First-principles data

crystal & space group & theory & transverse sound velocity v$_t$ of the polycrystalline aggregate [km/s] & Debye temperature (elastic) [K] \\
\hline
triclinic ordered AuAlSe$_{1.5}$S$_{0.5}$ & P1 & SevenNet-0 (machine-learned potential) & 1.750 & 208.7 \\
Ca2ReNi2 & C2/m & DFT (PBEsol) & 2.478 & 311.6 \\